Calculated properties

With LDA on r2SCAN+rVV10 geometries, we obtain for a freestanding HfO2 membrane with (100) faces and 6 cation layers, derived from the polar oIII polymorph (Pca2_1) (polar axis along c, 1×2 supercell, clean surfaces, 1 Be substituting for Hf in the second cation layer, 1 O vacancy, both per 51 Å² supercell) (remark: not checked against measurements) a Be solution energy with wurtzite BeO as the Be source and monoclinic HfO2 as the sink of 1.316 eV per Be and a dopant-induced shift in the vacuum-level step ΔE_vac (dopant side minus far side) of 0.15 eV. Calculations on a freestanding ZrO2 membrane with (100) faces and 6 cation layers, derived from the polar oIII polymorph (Pca2_1) (c as the polar axis, adsorbate-free 1×2 supercell of area 51 Å² containing 1 Be_Zr and 1 V_O, dopants in the first cation layer from the surface) with LDA on r2SCAN+rVV10 geometries (remark: not checked against measurements) yield a Be solution energy with wurtzite BeO as the Be source and monoclinic ZrO2 as the sink of 0.260 eV per Be and a dopant-induced shift in the vacuum-level step ΔE_vac (dopant side minus far side) of 0.06 eV. Calculations on a freestanding Hf0.5Zr0.5O2 membrane with (001) faces and 6 cation layers, derived from the polar oIII polymorph (Pca2_1) (c polar axis, Hf and Zr ordered in alternate planes, 1×2 lateral cell, 2 pairs of OH⁻ (positive face) and H⁺ (negative face), 1 Be at Hf sites plus 1 O vacancy per 53 Å² cell, dopants in the surface cation layer of the negative face) with r2SCAN on r2SCAN+rVV10 geometries (remark: not checked against measurements; includes a lasting rearrangement of the host) yield a Be solution energy with wurtzite BeO as the Be source and monoclinic HfO2 as the sink of 0.040 eV per Be.